* Ba₂GeP₂ (space group P2₁/c): HSE06 hybrid DFT calculated electronic band gap 0.94 eV